DFT results

gas-phase dissociative electron attachment e⁻ + Ti(vinyl)Cl3 → Ti(vinyl)Cl2 + Cl⁻ by ωB97M-V//ωB97X-D3(BJ) (remark: not checked against measurements; unsure, as CCSD(T) disagrees) -> thermochemical threshold at 0 K 0.22 eV
H adsorbed on clean Cu(110), coverage 8.4 nm⁻², removal of one surface atom as Cu(g), 0.72 nm² cell by RPBE//r2SCAN+rVV10 (remark: not checked against measurements; an upper bound) -> removal energy at the easiest site found, with any ligands taken from the surface 3.17 eV
gas-phase dissociation EtSH → CH3CH2S + H, parent molecule: ethanethiol by PBE0-D3(BJ)//ωB97X-D3(BJ) (remark: not checked against measurements) -> dissociation energy at 0 K 3.55 eV
lone iron atom on a free-standing one-layer 1H-WSe2 membrane with one missing Se atom in the top face by r2SCAN+rVV10 (remark: this method missed its lab check) -> adsorption energy at the most stable site, relative to the isolated atom (positive = bound) 3.73 eV, ETS (through-sheet penetration, free atom = 0) -0.66 eV, relative energy of the deepest site (zero: Fe atom in its bulk) 1.16 eV, relative energy of the pass-through transition state (zero: Fe atom in its bulk) 4.22 eV, ΔE_min (ref. adatom on pristine sheet) -2.44 eV, energy at the top of the pass-through path measured from the adatom state on the pristine monolayer 0.63 eV
polar orthorhombic (Pca21) ZrO2, clamped to the polar phase's (111) plane at +1% biaxial strain, in its own lowest orientation by r2SCAN+rVV10 (remark: not checked against measurements) -> minimum pseudocubic lattice parameter 5.080 Å, middle pseudocubic lattice parameter 5.099 Å, length of the longest pseudocubic cell edge 5.296 Å
HfO2 in the tetragonal P42/nmc structure with Er replacing 6.25% of the cations, charge-balanced by vacancies on 1.56% of the O sites, clamped to the polar phase's (111) plane at 0% biaxial strain, in its own lowest orientation, one quasi-random Hf30Er2O63 cell by DFT-r2SCAN (remark: not checked against measurements; the tetragonal cell is distorted, and is tetragonal only on average) -> ε∞ (mean) 4.67
Ni2Al3 in No. 164, antisite disorder, long-range order parameter 0.90, where 1 is ordered and 0 random by DFT-PBEsol -> typical spacing from one nickel atom to the closest other nickel atom 2.68 Å, typical dNN(Ni→Al) 2.40 Å, typical spacing from one aluminum atom to the closest other aluminum atom 2.68 Å
the reaction CH2CH* → CH2* + CH* on Rh(111) by RPBE//rev-vdW-DF2 (remark: not checked against measurements) -> reaction energy for separately adsorbed reactants and products -0.20 eV
bare (100) face of TiN, bis(cyclopentadienyl)ruthenium adsorbed on a full inhibitor layer of 3-hexyne (bound by hexyne → C6H9* + ½ H2; 2.8 per nm²), 1.78 nm² cell, gas at 10 Pa by transition-state theory on optB88-vdW//r2SCAN+rVV10 (remark: not checked against measurements; its electronic state is in doubt; with estimated vibrations) -> log10 of the equilibrium fractional coverage by the intact molecule at 250 °C, ignoring reactions -5.7
low-density amorphous structure of InGaZnO4 at 5.24 grams per cubic centimetre, O atom (bonded to 2 Ga and 1 Zn; 2.88 Å from the defect) at interstitial H (charge +1; as a hydroxyl; nearest metals Ga at 2.5 Å, Ga at 2.6 Å, Zn at 2.6 Å, In at 2.7 Å and Ga at 2.9 Å) by LAK on r2SCAN geometries (remark: such values missed their lab check; a learned potential made the glass) -> ¹⁷O quadrupolar coupling constant C_Q 5.49 MHz
an isolated pair of neutral Si and Tc atoms, lowest electronic state found, relative to the separate atoms by scalar-relativistic ωB97M-V (remark: not checked against measurements) -> energy relative to the separated atoms at R = 1.1 Å 62.49 eV, energy relative to the separated atoms at R = 1.2 Å 38.82 eV, energy relative to the separated atoms at R = 1.3 Å 23.36 eV, energy relative to the separated atoms at R = 1.4 Å 13.54 eV, energy relative to the separated atoms at R = 1.5 Å 7.156 eV, energy relative to the separated atoms at R = 1.6 Å 2.823 eV
amorphous Si3N4 surface with 4.3 NH2 nm⁻² and 4.3 NH nm⁻², (1,3-cyclohexadiene)(p-cymene)ruthenium adsorbed, 1.16 nm² cell by transition-state theory on ωB97M-V//r2SCAN+rVV10 (remark: not checked against measurements; one patch of a glass that a learned potential made; the slab has a lower form) -> Arrhenius activation energy of molecular desorption at 250 °C 1.06 eV, decadic logarithm of the molecular desorption rate constant in s⁻¹ at 150 °C 5.6, decadic logarithm of the molecular desorption rate constant in s⁻¹ at 250 °C 8.1, decadic logarithm of the molecular desorption rate constant in s⁻¹ at 350 °C 9.7, decadic logarithm of the molecular desorption rate constant in s⁻¹ at 450 °C 10.9